formula & symmetry & system & functional & surface formation energy [J/m2] \\
\hline
α-Ga$_{2}$O$_{3}$(0001) slab & R$\bar{3}$c & film thickness 9.0 Å & MACE-MPA-0+D3(BJ) (machine-learned potential) & 1.36 \\